Computed values

1. pristine W(110), dichlorobis(cyclopentadienyl)hafnium adsorbed on a full inhibitor layer of acetic acid (bound by AcOH → C2H3O2* + ½ H2; 7.4 per nm²), less one molecule per cell,, 1.48 nm² cell, gas at 10 Pa: transition-state theory on r2SCAN+rVV10 (remark: not checked against measurements; with estimated vibrations) log10 of the equilibrium fractional coverage by the intact molecule, ignoring reactions (250 °C) -10.5
2. pristine Cu(111), RuO4 adsorbed on a full inhibitor layer of iodoethane (bound by EtI → C2H5* + I*; 2.7 per nm²), 1.48 nm² cell, gas at 10 Pa: transition-state theory on rev-vdW-DF2//r2SCAN+rVV10 (remark: not checked against measurements; with estimated vibrations) log10 of the equilibrium fractional coverage by the intact molecule, ignoring reactions (250 °C) 0.0
3. pristine Ru(0001), ethanol adsorbed, 1.01 nm² cell, gas at 10 Pa: transition-state theory on r2SCAN+rVV10 log10 of the equilibrium fractional coverage by the intact molecule, ignoring reactions (250 °C) -3.0
4. a-SiO2 with a surface OH coverage of 4.1 per nm², bis(ethylcyclopentadienyl)ruthenium adsorbed on a full inhibitor layer of HCOOH (bound by HCOOH + OH* → CHO2* + H2O; 4.1 per nm²), 1.45 nm² cell, gas at 10 Pa: transition-state theory on HSE06-D3(BJ)//r2SCAN+rVV10 (remark: not checked against measurements; one patch of a glass that a learned potential made; the slab has a lower form; with estimated vibrations) log10 of the equilibrium fractional coverage by the intact molecule, ignoring reactions (250 °C) -6.7
5. a-HfO2 with a surface OH coverage of 6.7 per nm², (benzene)(1,3-cyclohexadiene)ruthenium adsorbed, 1.19 nm² cell, gas at 10 Pa: transition-state theory on ωB97M-V//r2SCAN+rVV10 (remark: not checked against measurements; one patch of a glass that a learned potential made) log10 of the equilibrium fractional coverage by the intact molecule, ignoring reactions (250 °C) -1.2
6. clean TiN(100), RuO4 adsorbed on a full inhibitor layer of CF3COOH (bound by CF3COOH → C2O2F3* + ½ H2; 5.6 per nm²), 1.78 nm² cell, gas at 10 Pa: transition-state theory on rev-vdW-DF2//r2SCAN+rVV10 (remark: not checked against measurements; its electronic state is in doubt; with estimated vibrations) log10 of the equilibrium fractional coverage by the intact molecule, ignoring reactions (250 °C) -10.5
7. a-Al2O3 with a surface OH coverage of 7.2 per nm², dicarbonyl(methylcyclopentadienyl)(nitrosyl)molybdenum adsorbed, 1.11 nm² cell, gas at 10 Pa: transition-state theory on optB88-vdW//r2SCAN+rVV10 (remark: not checked against measurements; one patch of a glass that a learned potential made; the slab has a lower form) log10 of the equilibrium fractional coverage by the intact molecule, ignoring reactions (250 °C) -3.6
8. Cu2O(100) with bridging OH at an areal density of 5.6/nm², standing in for copper's native oxide, HfCl4 adsorbed on a full inhibitor layer of (dimethylamino)trimethylsilane (bound by SiMe3(NMe2) + H* → SiC3H9* + C2H7N; 2.8 per nm²), less one molecule per cell,, 1.43 nm² cell, gas at 10 Pa: transition-state theory on HSE06-D3(BJ)//r2SCAN+rVV10 (remark: not checked against measurements; with estimated vibrations) log10 of the equilibrium fractional coverage by the intact molecule, ignoring reactions (250 °C) 0.0
9. hydroxylated m-ZrO2(-111) with 4.5 × 10¹⁴ bridging OH/cm², tricarbonyl(trimethylenemethane)ruthenium adsorbed on a full inhibitor layer of butylphosphonic acid (bound by BuPO3H2 + OH* → PC4H10O3* + H2O; 4.5 per nm²), 1.33 nm² cell, gas at 10 Pa: transition-state theory on r2SCAN+rVV10 (remark: not checked against measurements; the reference layer relaxed to a lower form; with estimated vibrations) log10 of the equilibrium fractional coverage by the intact molecule, ignoring reactions (250 °C) -8.6
10. pristine Mo(110), (cyclopentadienyl)tris(dimethylamido)hafnium adsorbed, 1.12 nm² cell, gas at 10 Pa: transition-state theory on rev-vdW-DF2//r2SCAN+rVV10 (remark: this method missed its lab check on desorption) log10 of the equilibrium fractional coverage by the intact molecule, ignoring reactions (250 °C) 0.0
11. a-Ta2O5 with a surface OH coverage of 4.7 per nm², bis(ethylcyclopentadienyl)ruthenium adsorbed on a full inhibitor layer of aniline (bound by aniline + OH* → C6H6N* + H2O; 3.9 per nm²), less one molecule per cell,, 1.27 nm² cell, gas at 10 Pa: transition-state theory on HSE06-D3(BJ)//r2SCAN+rVV10 (remark: not checked against measurements; crowded by its periodic images; one patch of a glass that a learned potential made; the slab has a lower form; with estimated vibrations) log10 of the equilibrium fractional coverage by the intact molecule, ignoring reactions (250 °C) -7.5
12. clean (001) surface of C54-TiSi2, tetrakis(dimethylamido)hafnium adsorbed on a full inhibitor layer of (dimethylamino)trimethylsilane (bound by SiMe3(NMe2) → SiC3H9* + C2H6N*; 1.3 per nm²), 1.57 nm² cell, gas at 10 Pa: transition-state theory on r2SCAN+rVV10 (remark: not checked against measurements; the slab has a lower form; with estimated vibrations) log10 of the equilibrium fractional coverage by the intact molecule, ignoring reactions (250 °C) -9.2